Computed values

Within DFT (r2SCAN), Tm3Cu3In3N [P-6] is found to have an energy of formation of -0.61 eV/atom.
diindium trioxide [P-3m1] was studied in r²SCAN+rVV10, where its energy of formation equals -1.75 eV/atom. In the lab, In2O3 (Ia-3) shows a formation enthalpy of -930.9 kJ/mol (298 K).